First-principles data

gaseous Hf(NEtMe)2, name: bis(ethylmethylamido)hafnium by binary-encounter-Bethe (BEB) theory on G0W0 levels//ωB97X-D3(BJ) (remark: not checked against measurements) -> 50 eV total electron ionisation (EI) cross-section 28.9 Å², 70 eV total electron ionisation (EI) cross-section 29.8 Å², 100 eV total electron ionisation (EI) cross-section 28.5 Å², 200 eV total electron ionisation (EI) cross-section 22.1 Å², 500 eV total electron ionisation (EI) cross-section 12.8 Å², 1000 eV total electron ionisation (EI) cross-section 7.70 Å²
HfO2 (space group Pca21), Y on Hf's site next to interstitial H, charge -1, spin 1/2, about C1 symmetry, nucleus: Hf with 7 O at 2.01 to 2.27 Å and 1 H at 2.18 Å, 2.18 Å from the atom with the most spin by HSE06 hybrid DFT (remark: this charge is never the stable one; the electron may be partly the host's own; the isotropic part lacks core polarization) -> smallest-magnitude principal value of the ¹⁷⁷Hf hyperfine tensor 13.6 MHz, intermediate-magnitude principal value of the ¹⁷⁷Hf hyperfine tensor 14.2 MHz, hafnium-177 hyperfine interaction tensor eigenvalue farthest from zero 37.8 MHz